First-principles data

Formula; Space group; Theory; Result
Fe5Rh4Pt; P4/mmm; r2SCAN meta-GGA; "Fermi-level density of states g(EF) in the presence of SOC 0.78 per eV per atom; cohesive energy with SOC 5.14 eV atom⁻¹"
La8CuAu2; C2/m; r2SCAN meta-GGA; Fermi-level density of states g(EF) in the presence of SOC 0.89 per eV per atom
CoNi3Pt; P21/m; r2SCAN meta-GGA; "Fermi-level density of states g(EF) in the presence of SOC 1.19 per eV per atom; cohesive energy with SOC 4.71 eV atom⁻¹"
CoNi5Ir2; Pbam; r2SCAN meta-GGA; "Fermi-level density of states g(EF) in the presence of SOC 1.03 per eV per atom; cohesive energy with SOC 5.02 eV atom⁻¹"
Ba2PtSn3; Fmmm; r2SCAN meta-GGA; Fermi-level density of states g(EF) in the presence of SOC 0.48 per eV per atom
PdPt14Cu; Amm2; r2SCAN meta-GGA; Fermi-level density of states g(EF) in the presence of SOC 1.45 per eV per atom
Au2Sn; Pnma; r2SCAN meta-GGA; Fermi-level density of states g(EF) in the presence of SOC 0.33 per eV per atom
Ir3Ge4; C2/m; r2SCAN meta-GGA; Fermi-level density of states g(EF) in the presence of SOC 0.45 per eV per atom
CsCl-type TmAu; Pm-3m; r2SCAN meta-GGA; Fermi-level density of states g(EF) in the presence of SOC 0.46 per eV per atom
Y3NiPt8; Cm; r2SCAN meta-GGA; "Fermi-level density of states g(EF) in the presence of SOC 0.62 per eV per atom; cohesive energy with SOC 5.73 eV atom⁻¹"
Ba3RhSn3; C2/m; r2SCAN meta-GGA; Fermi-level density of states g(EF) in the presence of SOC 0.43 per eV per atom
Tl4As; P4/nbm; r2SCAN+rVV10; Fermi-level density of states g(EF) in the presence of SOC 0.38 per eV per atom